At the r²SCAN level, InGaBAlP4 [Pm, No. 6] shows a volume of 19 Å3/atom.
According to PET-MAD-S 1.6 (machine-learned potential), LuCsO2 [R-3m, No. 166] has a volume of 18 Å3/atom.